Calculations on the reaction COOH* → CO2* + H* on Si-terminated NbSi2(10-12) with r2SCAN+rVV10//rev-vdW-DF2 (remark: not checked against measurements; the surface itself rearranges) yield a reaction energy (each species adsorbed separately) of -0.27 eV.
Calculations on the reaction Si-O + HF → Si-F + H-O of one molecule with one Si-O bond in porous OSG (SiCOH) network of composition Si27C18O45H54 with three Si atoms for every two methyl groups (single site chosen for a low-energy transition state: bond length 1.62 Å, Si under attack with 3 O and 1 C neighbors, departing O with 2 Si neighbors and a bond angle of 136°) with r2SCAN+rVV10 (remark: the glass is a bond-switching model) yield a zero-point correction to the energy of the molecule beside the bond before it reacts (relative to the free gas and the empty glass) of 0.07 eV and a zero-point correction to the reaction energy (from the free gas and the empty glass) of 0.09 eV.
With PBEsol on r2SCAN geometries, we obtain for an Li atom inserted into amorphous Ta50Si20N30 (optimized from starting points in the largest free-volume pockets, avg. over sites) (remark: not checked against measurements; a learned potential made the glass) a solution energy (against bulk Li) of -0.11 eV.
Calculations on SiH(NMe2)3 adsorbed on α-cristobalite SiO2(101) with 4.9 single silanols per nm² (molecular adsorbate, areal density 0.61 nm⁻²) with r2SCAN+rVV10 yield a shortest hydrogen bond (O-H···N, from the surface's H to the acceptor) of 1.62 Å, a largest change in Si-N bond length on adsorption of 0.055 Å, a largest change in C-N bond length on adsorption of 0.022 Å and a largest change in C-H bond length on adsorption of -0.010 Å.
With ωB97X-D3(BJ), we obtain for gaseous ScHEt2⁻ (doublet, rearranged, anion of: diethylhydridoscandium) a shortest Sc-H distance of 1.920 Å and a shortest Sc-C distance of 2.239 Å.
Calculations on the gas-phase reaction Ta(CF3)Cl4 → Ta(CF3)Cl3 + Cl with ωB97M(2)//PBE0-D3(BJ) yield a bond dissociation enthalpy at 298 K of 364.8 kJ/mol.
Calculations on a Ga atom (neighbours O at 1.81, 1.86 and 1.87 Å; nearest metal Ga at 3.12 Å; 1.83 Å from the defect) with the most spin in its sphere at an O vacancy (charge +1; the missing O was bonded to 2 In and 1 Ga; nearest metals Ga at 1.8 Å, In at 2.2 Å, In at 2.6 Å, In at 3.2 Å and In at 3.4 Å) in a-InGaO (In:Ga = 2:1) with HSE06 on r2SCAN geometries (remark: not checked against measurements; a learned potential made the glass; it may ionize in a larger cell; this method's Ga and In couplings were 30 to 70% too small in two measured radicals; the isotropic part lacks core polarization; this form is never the stable one in HSE06) yield an isotropic ⁶⁹Ga hyperfine coupling of 1356 MHz, a principal ⁶⁹Ga hyperfine value (smallest in size) of 1297 MHz, a principal ⁶⁹Ga hyperfine value (middle in size) of 1301 MHz and a principal ⁶⁹Ga hyperfine value (largest in size) of 1471 MHz.
Calculations on SnO2(110) (rutile, fluorinated, initial terminal F: 4.7 nm⁻², initial bridging F: 4.7 nm⁻², HF adsorbed: 6.2 nm⁻²) (surface unit cell of 1.29 nm²) with r2SCAN+rVV10 (remark: a rebuilt layer, which a real surface needn't reach; sensitive to the slab's thickness) yield a mean Bader charge before the modification (lifted surface Sn bonded to 3 F of the added atoms) of 2.68 e, a mean Bader charge after the modification (lifted surface Sn bonded to 3 F of the added atoms) of 2.79 e, a mean length of the intact back bonds to F, O before the modification (lifted surface Sn bonded to 3 F of the added atoms) of 2.058 Å and a mean length of the intact back bonds to F, O after the modification (lifted surface Sn bonded to 3 F of the added atoms) of 2.076 Å.
Calculations on a 4-atom copper cluster supported on bare β-Si3N4(0001) (energetically preferred 3D or upright adsorption geometry) with r2SCAN+rVV10 (remark: the surface is metastable, as it has a lower form) yield a shortest Cu-Cu distance within the cluster of 2.35 Å, a shortest distance to a surface N atom of 1.88 Å, a net Bader charge on the cluster of 0.78 e, a net Hirshfeld spin moment on the cluster of 0.7 μB and an adhesion energy against the free cluster frozen in this shape (positive if bound) of 8.74 eV.
With ωB97X-D3(BJ), we obtain for gaseous Fe(CO)3(NMe3) (name: tricarbonyl(trimethylamine)iron) a Hirshfeld charge on the Fe atom of -0.01 e, a Hirshfeld charge on each carbonyl ligand of -0.09 e, a Hirshfeld charge on the trimethylamine ligand of 0.28 e, a Hirshfeld spin population on the Fe atom of 1.97, a Hirshfeld spin population on each carbonyl ligand of -0.02 and a Hirshfeld spin population on the trimethylamine ligand of 0.09.
Calculations on an Rh atom inserted into amorphous Ni55W45 (optimized from starting points in the largest free-volume pockets, avg. over sites) with DFT-r2SCAN (remark: not checked against measurements; a learned potential made the glass; other atoms move most in some hops; some hops don't start from their lowest state) yield a solution energy at the easiest hop's saddle (against bulk Rh) of 1.82 eV.
With ωB97M-V//ωB97X-D3(BJ), we obtain for the gas-phase ionizing electron–SiH3(NSi2H6) collision yielding SiH3 + NSi2H6⁺ + 2e (fragment ion rearranged) (remark: not checked against measurements) a thermochemical threshold energy at 0 K of 10.41 eV.
With scalar-relativistic MP2, we obtain for an isolated system of one neutral cadmium atom and one neutral cesium atom (head-on approach along the lowest potential curve found, at the stated c.m. energy) (remark: not checked against measurements) a distance of closest approach (at 1 eV) of 2.834 Å, a distance of closest approach (at 3 eV) of 2.401 Å, a distance of closest approach (at 10 eV) of 1.943 Å, a distance of closest approach (at 30 eV) of 1.593 Å, a distance of closest approach (at 100 eV) of 1.262 Å and a distance of closest approach (at 300 eV) of 1.003 Å.
Calculations on a Zn atom (neighbours O at 1.85, 1.88, 1.92 and 2.47 Å; nearest metal Ga at 2.94 Å; 3.18 Å from the defect) at interstitial H (charge +1; as a hydroxyl; nearest metals Ga at 2.4 Å, In at 2.7 Å, Zn at 2.9 Å, In at 2.9 Å and Zn at 3.2 Å) in low-density a-InGaZnO4 (ρ = 4.75 g/cm³) with HSE06 on r2SCAN geometries (remark: such values missed their lab check; a learned potential made the glass) yield a quadrupole coupling C_Q of ⁶⁷Zn of 53.3 MHz and a field-gradient asymmetry η of 0.32.
Calculations on the AlH3Cl adsorbate on W(110) with rev-vdW-DF2 yield a net Bader charge on the adsorbate of -0.46 e, a work function change on adsorption (one adsorbate per 1.14 nm²) of 0.49 eV and a highest harmonic wavenumber of the adsorbate of 1614 cm-1.
With a collision-limit estimate on ωB97M(2)//PBE0-D3(BJ) with Lindemann falloff, we obtain for the gas-phase reaction CHCCHCCHCHO → CHCCCCHCHO + H (remark: not checked against measurements) a log10 of an upper bound on the rate constant in s⁻¹ (300 °C, in 100 Pa of N2) of -14.5.
With r2SCAN+rVV10, we obtain for a 2-atom Ag cluster on Al(111) (lowest form found, unreacted with the surface) (remark: this method missed its lab check) a binding energy per atom against isolated adatoms (positive if bound) of 0.16 eV, an energy to detach one atom as an isolated adatom of 0.32 eV, an energy per atom relative to the bulk metal of 0.62 eV and a binding energy per atom against free atoms (positive if bound) of 2.55 eV.
Calculations on Y/Mo co-doped tetragonal ZrO2 (P42/nmc) with 12.5% Y and 6.25% Mo on the cation sites (zero external stress, random alloy modelled by one Zr26Y4Mo2O64 SQS) with DFT (LDA) (remark: the same calculation in r2SCAN+rVV10 missed its lab check) yield a mean static permittivity (at fixed strain) of 32.5, a lowest principal static permittivity (at fixed strain) of 27.1, a middle principal static permittivity (at fixed strain) of 31.6 and a highest principal static permittivity (at fixed strain) of 38.8.
Calculations on Ga on Mg's site in MgO (Fm-3m) (charge +1, no free-carrier scattering) with PBEsol (partly with r2SCAN force constants) + T-matrix and Boltzmann transport (remark: the same calculation in r2SCAN missed its lab check on dopants that give free carriers; the defect's scattering is probably a little low) yield a lattice thermal conductivity at 300 K (1e17 defects/cm³) of 54.2 W/(m K), a lattice thermal conductivity at 300 K (1e18 defects/cm³) of 54.1 W/(m K), a lattice thermal conductivity at 300 K (1e19 defects/cm³) of 52.7 W/(m K), a lattice thermal conductivity at 300 K (1e20 defects/cm³) of 44.2 W/(m K) and a lattice thermal conductivity at 300 K (1e21 defects/cm³) of 24.5 W/(m K).
Calculations on an O atom (bonded to 1 In and 2 Ga; 2.96 Å from the defect) at an O vacancy holding two H (charge +2; as one H on metal and a hydroxyl; the missing O was bonded to 1 In, 1 Ga and 2 Zn; nearest metals Ga at 1.7 Å, Zn at 2.1 Å, Zn at 2.3 Å, In at 2.8 Å and Ga at 3.5 Å) in amorphous In-Ga-Zn oxide (In:Ga:Zn = 1:3:2) with LAK on r2SCAN geometries (remark: such values missed their lab check; a learned potential made the glass) yield a quadrupole coupling C_Q of ¹⁷O of 5.11 MHz.
Calculations on acetone adsorbed on bare (100) face of TiN (1.16 nm² surface unit cell) with transition-state theory on rev-vdW-DF2//r2SCAN+rVV10 (remark: not checked against measurements) yield a Arrhenius activation energy of molecular desorption (250 °C) of 0.91 eV, a log10 of the rate constant of molecular desorption in s⁻¹ (150 °C) of 8.0, a log10 of the rate constant of molecular desorption in s⁻¹ (250 °C) of 10.1, a log10 of the rate constant of molecular desorption in s⁻¹ (350 °C) of 11.5 and a log10 of the rate constant of molecular desorption in s⁻¹ (450 °C) of 12.5.
With TASK on r2SCAN geometries, we obtain for Si-substituted InGaZnO4 (R3m, 11.1% of the In sublattice, 1.4×10²¹ cm⁻³) (Ga and Zn ordered into separate layers, periodic impurities in the neutral charge state, lattice vectors from r2SCAN before doping, SOC off) (remark: not checked against measurements) a number of free electrons per dopant of 1.
With HSE06-D3(BJ)//r2SCAN+rVV10, we obtain for the ligand transfer F* + NbCl5 → Cl* + NbFCl4, which hands Cl to a top Hf atom (originally bonded to 5 F and 1 O) on non-crystalline HfO2 with 6.7 F atoms per square nanometre (surface unit cell of 1.19 nm²) (remark: r2SCAN+rVV10 missed its lab check on barriers; a higher saddle may lie on the way; a lower path may exist; one patch of a glass that a learned potential made; the barrier may be largely the molecule's release from another site; the surface is metastable, as it has a lower form) an activation barrier (from the adsorbed state) of 1.04 eV, a transition-state energy (relative to the separated reactants) of -0.75 eV and a reverse barrier (from the adsorbed products) of 0.26 eV.
Calculations on Nb4Si5V2 (No. 72) (crystal structure from r2SCAN, cell edges c, a, b in order of increasing length) with PBEsol + Boltzmann transport with a constant mean free path (remark: the same calculation in r2SCAN missed its lab check) yield an apparent carrier density from the size of the mean Hall coefficient at 295 K of 2.72 ×10²² cm⁻³ and a Hall mobility at 295 K per nm of mean free path of 1.15 cm²/(V s).